Ca2Pt5AuAl4 in Cmmm / DFT (r2SCAN) / formation energy from the elements -1.0 eV per atom
Fr2K2OCl2 in I4/mmm / r2SCAN+D3(BJ)-ATM (remark: without LO-TO splitting) / top zone-centre optical mode 277 cm-1